Calculated properties

Within DFT (PBE), WO3 (space group P4/nmm) is found to have a lowest optical phonon at the zone centre (negative if imaginary) of -162.4 cm⁻¹.